First-principles data

rhombohedral Ga₃AlP₂Sb₂ (R3m), +2.4% axial strain in the [112̄0] direction
functional: DFT-PBEsol
calculated band-gap energy: 0.00 eV